DFT results

| compound | space group | system | theory | remark | result |
|---|---|---|---|---|---|
| corundum (Al2O3) | - | Mg(Al)-N(O) associate, charge +2, atom: O with 1 N at 1.50 Å, 2 Al at 1.91 to 2.01 Å and 1 Mg at 2.07 Å, 1.5 Å from the defect | r2SCAN meta-GGA | - | ground-state q_Bader(O) -1.08 e; change in O Bader charge relative to the perfect crystal 0.59 e |
| gaseous Ir(C9H15O2)3 (C9H15O2 has SMILES CCCCC(C(C)=O)=C(C)[O-]) | - | from the crystal with space group P-1, 2 formula units per primitive cell, hypothetical packing copied from the Co analogue | rev-vdW-DF2 | - | net dipole moment 0.07 D; mean Ir–O bond distance 2.007 Å |
| a-Al2O3/a-SiO2 stack | - | O atom (bonded to 1 Si at 1.60 Å and 1 Al at 1.74 Å with an angle of 134°; 2.5 Å from the defect's centre; 1.2 Å into the amorphous SiO2 from the interface) at an O vacancy with added H (charge +1; 1.1 Å into the amorphous Al2O3 from the interface) in a stack | PBEsol ΔSCF on HSE06 geometries | atoms' shifts narrowly missed their lab check; one small model of the interface | O 1s core-level shift relative to the same atom in the defect-free structure 0.69 eV; initial-state contribution to the O 1s core-level shift relative to the same atom without the defect 0.74 eV; final-state component of the O 1s CLS vs. the same atom in the defect-free cell -0.05 eV |
| Si3H8* → SiH3SiH2SiH2* + H* on CsCl-type RuSi(110), Ru/Si termination, 3.1 PF3 per nm² precoverage | - | 0.97 nm² cell | r2SCAN+rVV10//rev-vdW-DF2 | the same calculation in rev-vdW-DF2 missed its lab check on clean surfaces' barriers; an adsorbate has partly split; it may split as it lands; the top lies below the separated reactants or products | activation barrier relative to the adsorbed reactant -0.06 eV |
| amorphous In-Ga-Zn-O (In:Ga:Zn = 1:2:1) | - | Ga atom (neighbours O at 1.86, 1.89, 1.98 and 2.07 Å; H at 1.65 Å; nearest metal Zn at 3.01 Å; 1.65 Å from the defect) at an O vacancy with one H 3.3 Å away (charge -1; as H on metal; the missing O was bonded to 2 Ga and 1 Zn; the metals nearest to the vacant site are In at 1.5 Å, Ga at 1.8 Å, Zn at 2.1 Å, In at 3.2 Å and Ga at 3.3 Å) | LAK on r2SCAN geometries | such values missed their lab check; a learned potential made the glass; metals trap two of the electrons, and in HSE06 such forms are almost never as stable as charge +1 | quadrupole interaction constant C_Q of the ⁷¹Ga nucleus -19.8 MHz; ηQ 0.61 |
| tin-doped γ-InSe, R3m, with Sn substituting for 2% of the In atoms (3.4×10²⁰ /cm³) | - | bulk layered crystal, periodic array of neutral dopants, site beside 3 Se and 1 In (in its layer's upper half, along z), at the undoped r2SCAN+rVV10 lattice, site symmetry m, no spin-orbit coupling | LAK on r2SCAN+rVV10 geometries | not checked against measurements; another form is close in energy, and other methods may prefer it; one dopant per cell can't show mixed charge states | free carriers per dopant in the host bands 0.00 |
| wurtzite AlN | P63mc | Ag(Al) defect, charge +1, spin 3/2, about C3v symmetry, nucleus: N with 4 Al at 1.88 to 1.89 Å, 4.78 Å from the atom with the most spin, mean of 3 alike | DD-PBE0 on HSE06 geometries | - | isotropic ¹⁴N hfcc 0.72 MHz; axial part b of the ¹⁴N hyperfine interaction (A∥ = a_iso + 2b) 0.51 MHz; quadrupolar coupling constant CQ for nitrogen-14 -0.05 MHz; net spin within the atom's Voronoi cell 0.025 electrons |
| the reaction MoO2Br2* + SiI3* → MoO2Br* + SiBrI3* on Si-terminated Mo5Si3(110) | - | - | rev-vdW-DF2 | this method puts whole depositions too far uphill | surface reaction energy ΔE, each adsorbate in its own cell -0.34 eV |
| Si-I | - | Pt(Si)-S(Si) associate, in its lowest form at each charge | HSE06 hybrid DFT | - | E_f(strained) − E_f(unstrained) for q = +1 at EF = E_VBM, hydrostatic ΔV/V0 = -1.5% -40 meV; E_f(strained) − E_f(unstrained) for q = +1 at EF = E_VBM, hydrostatic ΔV/V0 = +1.5% 36 meV; ΔEf at -2% biaxial strain in the (001) plane, lowest-energy defect orientation, q = +1, EF = E_VBM -113 meV; ΔEf at +2% biaxial strain in the (001) plane, lowest-energy defect orientation, q = +1, EF = E_VBM 92 meV; strain-induced shift in formation energy for the lowest-energy defect orientation, uniaxial stress along [110], -1% strain, q = +1, EF = E_VBM -43 meV; strain-induced shift in formation energy for the lowest-energy defect orientation, uniaxial stress along [110], +1% strain, q = +1, EF = E_VBM 0 meV |
| shorted capacitor of wurtzite Al0.67Sc0.33N (0001) on Al(111) and under Ru(0001) | - | 8 cation planes thick, ordered alloy with zigzag chains of the rarer cation, fcc Al and hcp Ru strained to fit the film, abrupt single-domain model, polarized toward the top interface | PBEsol on r2SCAN+rVV10 geometries | the same calculation in HSE06 missed its lab check; an electrode reconstructed | electron Schottky barrier height with polarization pointing away from the interface 0.86 eV; electron barrier Φe at the interface with positive bound polarization charge 1.56 eV; hole Schottky barrier height with polarization pointing away from the interface 2.10 eV; p-type SBH (polarization into the interface) 1.40 eV |
| CH3CHO adsorbed on η2-CuAl(001) terminated by Al and Cu (axes b < c < a) | - | - | rev-vdW-DF2 | - | change in zero-point energy upon adsorption 0.05 eV; Bader charge on the adsorbate (net) -1.40 e; work function change upon adsorption at one adsorbate per 1.23 nm² 0.27 eV; top harmonic vibrational frequency of the adsorbed species 2990 cm^-1 |
| reaction ScCp3* → Sc(cyclo[CCHCHCHCH])Cp2* + H* on Al/Sc-terminated Al3Sc(111) precovered with 6.9 H per nm² | - | 2.03 nm² cell | optB88-vdW//rev-vdW-DF2 | the same calculation in rev-vdW-DF2 missed its lab check on clean surfaces' barriers; the surface itself rearranges; the search may have missed a lower arrangement of the layer; only an estimate, as no saddle converged | activation barrier relative to the adsorbed reactant 0.60 eV; ΔΔE_TS (covered − clean, each vs. gas phase) -0.01 eV |